First-principles data

According to r2SCAN, KScZrTaN4 [R3m] has a volume per atom of 12.8 Å3/atom.
At the r2SCAN+U level, Gd7Cu16TaO32 [C2] shows a volume per atom of 11.0 Å3/atom.